DFT results

r2SCAN+rVV10 gives clean monoclinic HfO2(001) substrate after SiH4 adsorption (coverage 0.95 per nm², reacted: split into SiH3 (on Hf and O) and H (on Hf), 1 Si-H bond opened) (remark: not checked against measurements; the surface is metastable, as it has a lower form; other products may be lower) a reactive adsorption energy from the gas (negative if exothermic) of -1.99 eV.
rev-vdW-DF2//r2SCAN+rVV10 predicts that the reaction [C6H4N3]* + MoCl5 → Cl* + [C6H4N3]MoCl4 at a full inhibitor layer of benzotriazole (bound by benzotriazole + NH2* → C6H4N3* + NH3; 3.4 per nm²) on a-Si3N4 with an areal density of 4.3 per nm² for NH2 and 4.3 per nm² for NH (A = 1.16 nm² per cell) (remark: not checked against measurements; from a constrained structure, not a true saddle; its edge-sharing tetrahedra may be unusually reactive; one patch of a glass that a learned potential made; the slab has a lower form) has a transition-state energy (relative to the separated reactants) of 0.68 eV and an activation barrier (from the adsorbed state) of 1.33 eV.
rev-vdW-DF2 gives the reaction cyclo[CCCHCHCHCH]* → CHCHCHCCCH* on Si-terminated hexagonal MoSi2(10-11) (remark: this method missed its lab check) an activation barrier from the adsorbed reactant of 1.86 eV.
HSE06-D3//r2SCAN+rVV10 gives trifluoroacetylacetone (enol) adsorbed on amorphous SiO2 with 4.1 OH per nm² (coverage 0.69 × 10¹⁴ cm⁻², molecular state) (remark: the same calculation in r2SCAN+rVV10 missed its lab check; one small patch, and a learned potential made the glass; the surface is metastable, as it has a lower form) an adsorption energy (negative if bound) of -0.99 eV.